Task: estimate the r²SCAN+rVV10 result for BaAg2SiTe2S2 [C2].
Answer: modulus of rigidity (G) 13.0 GPa, modulus of elasticity in tension 35.1 GPa, negative ratio of transverse to axial strain 0.35, crystallographic density Dx 5.35 g cm⁻³, bulk modulus 34.6 GPa and universal anisotropy 1.8

Q: What does r²SCAN give for TiW7 [P4/mmm]?
A: The modulus of rigidity (G) is 134 GPa, the modulus of elasticity in tension is 347 GPa, the negative ratio of transverse to axial strain is 0.30, the crystallographic density Dx is 17.5 g cm⁻³, the bulk modulus is 291 GPa and the universal anisotropy is 0.06.

Task: estimate the r²SCAN result for Ba2CrPaS6 (barium chromium protactinium sulfide) [P2_1/c].
Answer: modulus of rigidity (G) 31.4 GPa, modulus of elasticity in tension 82.2 GPa, negative ratio of transverse to axial strain 0.31, crystallographic density Dx 5.07 g cm⁻³, bulk modulus 71.7 GPa and universal anisotropy 0.22

Task: estimate the r²SCAN result for the Sr-Ni-Al compound Sr3Ni4Al2 [C2/m].
Answer: modulus of rigidity (G) 23.3 GPa, modulus of elasticity in tension 59.9 GPa, negative ratio of transverse to axial strain 0.29, crystallographic density Dx 4.75 g cm⁻³, bulk modulus 45.3 GPa and universal anisotropy 0.82

Task: estimate the r²SCAN result for full-Heusler GeMnNi2.
Answer: modulus of rigidity (G) 35.2 GPa, modulus of elasticity in tension 98.8 GPa, negative ratio of transverse to axial strain 0.41, crystallographic density Dx 8.48 g cm⁻³, bulk modulus 174 GPa and universal anisotropy 16

Q: What does r²SCAN give for the Hf-Zr-Cu-Ga compound HfZrCu2Ga2 [P-6m2]?
A: The modulus of rigidity (G) is 89.5 GPa, the modulus of elasticity in tension is 220 GPa, the negative ratio of transverse to axial strain is 0.23, the crystallographic density Dx is 9.11 g cm⁻³, the bulk modulus is 135 GPa and the universal anisotropy is 0.11.

Q: What does r²SCAN give for BaMg4In2 [R-3m]?
A: The modulus of rigidity (G) is 17.9 GPa, the modulus of elasticity in tension is 45.9 GPa, the negative ratio of transverse to axial strain is 0.28, the crystallographic density Dx is 3.91 g cm⁻³, the bulk modulus is 34.5 GPa and the universal anisotropy is 2.8.

Task: estimate the r²SCAN result for MgRuAs (magnesium ruthenium arsenide) [P-62m].
Answer: modulus of rigidity (G) 61.3 GPa, modulus of elasticity in tension 161 GPa, negative ratio of transverse to axial strain 0.31, crystallographic density Dx 7.12 g cm⁻³, bulk modulus 142 GPa and universal anisotropy 0.32

Task: estimate the r²SCAN+rVV10 result for C6H11N2O4P [P-1].
Answer: modulus of rigidity (G) 6.7 GPa, modulus of elasticity in tension 17.1 GPa, negative ratio of transverse to axial strain 0.27, crystallographic density Dx 1.60 g cm⁻³, bulk modulus 9.7 GPa and universal anisotropy 4.4

Task: estimate the r²SCAN result for Sc4Ru2ZnSn [R-3m].
Answer: modulus of rigidity (G) 41.4 GPa, modulus of elasticity in tension 111 GPa, negative ratio of transverse to axial strain 0.34, crystallographic density Dx 6.49 g cm⁻³, bulk modulus 118 GPa and universal anisotropy 0.27

Task: estimate the r²SCAN result for the Ca-Ir-Sn compound CaIrSn5 [P4/mmm].
Answer: modulus of rigidity (G) 24.8 GPa, modulus of elasticity in tension 66.6 GPa, negative ratio of transverse to axial strain 0.34, crystallographic density Dx 8.04 g cm⁻³, bulk modulus 69.9 GPa and universal anisotropy 0.15

Q: What does r²SCAN give for Ba6Cu3N5 (barium copper nitride) [P4_2mc]?
A: The modulus of rigidity (G) is 19.2 GPa, the modulus of elasticity in tension is 51.5 GPa, the negative ratio of transverse to axial strain is 0.34, the crystallographic density Dx is 5.71 g cm⁻³, the bulk modulus is 54.2 GPa and the universal anisotropy is 0.32.

Q: What does r²SCAN give for the Ir-Zr-Ga compound Ir2ZrGa [I4/mmm]?
A: The modulus of rigidity (G) is 86.5 GPa, the modulus of elasticity in tension is 230 GPa, the negative ratio of transverse to axial strain is 0.33, the crystallographic density Dx is 14.3 g cm⁻³, the bulk modulus is 226 GPa and the universal anisotropy is 0.93.

Task: estimate the r²SCAN result for the Sc-Cu-Ag compound Sc3Cu8Ag [P3m1].
Answer: modulus of rigidity (G) 47.0 GPa, modulus of elasticity in tension 125 GPa, negative ratio of transverse to axial strain 0.33, crystallographic density Dx 7.26 g cm⁻³, bulk modulus 123 GPa and universal anisotropy 0.07

Q: What does r²SCAN give for the Y-Cu-In compound YCu4In [F-43m]?
A: The modulus of rigidity (G) is 57.3 GPa, the modulus of elasticity in tension is 148 GPa, the negative ratio of transverse to axial strain is 0.29, the crystallographic density Dx is 8.22 g cm⁻³, the bulk modulus is 116 GPa and the universal anisotropy is 0.15.

Q: What does r²SCAN give for the Ca-Au-In-Sn compound Ca3AuIn3Sn2 [P-62m]?
A: The modulus of rigidity (G) is 32.9 GPa, the modulus of elasticity in tension is 81.4 GPa, the negative ratio of transverse to axial strain is 0.24, the crystallographic density Dx is 6.40 g cm⁻³, the bulk modulus is 51.6 GPa and the universal anisotropy is 0.10.